Calculated properties

AgBaBi (11-20) (P63/mmc, hexagonal) (9.8 Å thick layer) was studied in HSEsol, where its ionization potential (IP) equals 3.8 eV. Within r²SCAN, Cu2S2SeSi (010) (Imm2, orthorhombic) (5.5 Å thick layer) is found to have an ionization potential (IP) of 4.9 eV. Within MS1, the (101) surface of Sr3Ga2O6 (I4/mmm) (3.8 Å film) is found to have an ionization potential (IP) of 5.3 eV. A two-dimensional (2D) nanosheet of Mo2S6Se4W3 (Cm, monoclinic) (1 monolayer) was studied in HSE06+D3(BJ), where its ionization potential (IP) equals 5.9 eV. Within r²SCAN, the (11-20) surface of In3GaPSb3 (R3m) (11.1 Å film) is found to have an ionization potential (IP) of 4.9 eV. Within SCAN+rVV10, a slab model of the (110) surface of Al2AsP (~8 Å thick, outermost As replaced by Sb) is found to have an ionization potential (IP) of 5.6 eV. Te4Tl4Zr (110) (C2/m, monoclinic) (4.0 Å thick layer) was studied in HISS+SOC, where its ionization potential (IP) equals 4.6 eV. Within r²SCAN, the (010) surface of Sc2Te3 (P21/m) (10.1 Å film) is found to have an ionization potential (IP) of 5.5 eV. Within vdW-DF2, a (010)-oriented surface of lapieite (CuNiS3Sb) (3.7 Å thick layer) is found to have an ionization potential (IP) of 5.5 eV. Within WC, Ge3Si2Sn (010) (Cmc21, orthorhombic) (slab thickness 10.5 Å, H-passivated) is found to have an ionization potential (IP) of 3.8 eV. Within HSEsol, AgPRb2S4 (100) (P-1, triclinic) (11.5 Å thick layer) is found to have an ionization potential (IP) of 4.8 eV. BaCd2Cs2O4 (010) (C2/m, monoclinic) (4.0 Å thick layer) was studied in GGA-PBEsol, where its ionization potential (IP) equals 3.2 eV. A sheet of HfSSe (P21/m) (2 layers) was studied in HSE06+D3(BJ), where its ionization potential (IP) equals 6.4 eV. Within HSE12s, Al2AsIn2Sb3 (010) (P1, triclinic) (8.8 Å thick layer) is found to have an ionization potential (IP) of 5.2 eV. Within DFT-LDA, AgScSe2 (001) (P212121, orthorhombic) (19.6 Å thick layer) is found to have an ionization potential (IP) of 5.9 eV. Within r²SCAN, a sheet of CrOCl is found to have an ionization potential (IP) of 6.5 eV. K2PdS2 (100) (Immm, orthorhombic) (10.8 Å thick layer) was studied in optB88-vdW, where its ionization potential (IP) equals 3.1 eV. A sheet of Te2O3F2 (P-1) (1 layer) was studied in r²SCAN+D3(BJ), where its ionization potential (IP) equals 7.6 eV. The (10-10) surface of ScGaAl2O6 (P-3m1) (5.4 Å film) was studied in GGA-PBEsol, where its ionization potential (IP) equals 6.4 eV. Within DFT-LDA, the (100) surface of MgZnO2 (Pmma) (14.8 Å film) is found to have an ionization potential (IP) of 5.5 eV. Within HSE06+D3, a two-dimensional (2D) nanosheet of Se4SnZr (P21/m, monoclinic) (1 monolayer) is found to have an ionization potential (IP) of 6.4 eV. Within TASK, rock-salt lead polonide (001) (6.6 Å thick layer) is found to have an ionization potential (IP) of 4.4 eV. Within r²SCAN, a two-dimensional (2D) nanosheet of GST124 (Pbam, orthorhombic) (1 monolayer) is found to have an ionization potential (IP) of 4.3 eV. Within HSE, AgGaInLa (110) (F-43m, cubic) (5.0 Å thick layer) is found to have an ionization potential (IP) of 3.5 eV. The (001) surface of Sr2NF (Fd-3m) (13.2 Å film) was studied in r²SCAN+D4, where its ionization potential (IP) equals 2.5 eV. Within r²SCAN+D3(BJ)-ATM, the (010) surface of K2SrCd2O4 (C2/m) (3.7 Å film) is found to have an ionization potential (IP) of 3.3 eV. Within r²SCAN, the (11-20) surface of BaSnO3 (R-3) (8.5 Å film) is found to have an ionization potential (IP) of 5.7 eV. As measured, BaSnO3 (Pm-3m) has an ionisation energy of 7.01 eV. Within HSE, O3Sr (100) (Aea2, orthorhombic) (11.7 Å thick layer) is found to have an ionization potential (IP) of 5.1 eV. O3SrTc (100) (C2/m, monoclinic) (12.2 Å thick layer) was studied in DFT-LDA, where its ionization potential (IP) equals 3.7 eV. The (010) surface of Ag2GeTe3 (Cc) (6.7 Å film) was studied in HSEsol+SOC, where its ionization potential (IP) equals 5.5 eV. Within r²SCAN+D3(BJ), a two-dimensional (2D) nanosheet of Se2Te (C2/m, monoclinic) (thickness of 2 layers) is found to have an ionization potential (IP) of 5.2 eV. A tellurium-for-selenium substitution (site 4 of 5) in a sheet of Ga6SSe5 (1/15 substitution) was studied in EV93 (remark: doubtful), where its ionization potential (IP) equals 5.6 eV.